Task: estimate the r2SCAN meta-GGA result for an O atom (bonded to 2 In and 2 Ga; to 2 In and 1 Ga without the defect; 2.82 Å from the defect) at an O vacancy holding two H (charge +2; as one H on metal and a hydroxyl; the missing O was bonded to 1 In, 1 Ga and 1 Zn; nearest metals Ga at 1.6 Å, Zn at 2.0 Å, Zn at 3.0 Å, In at 3.0 Å and In at 3.6 Å) in InGaZnO4 in a low-density amorphous state at 5.24 g/cm³ (remark: such values missed their lab check; a learned potential made the glass).
Answer: ¹⁷O quadrupolar coupling constant C_Q 2.88 MHz and quadrupolar asymmetry parameter η_Q 0.77